crystal  system  functional  Rh-F distance in the transition state (breaking bond) [Å]  magnitude of the transition state's imaginary frequency (rigid slab) [cm-1]  net Bader charge on the adsorbate in the transition state [e]  zero-point correction to the forward barrier [eV]
the reaction RhF* → Rh* + F* on Rh(111) precovered with 15.9 Si per nm²  1.01 nm² cell  rev-vdW-DF2  2.05  108  -1.34  -0.01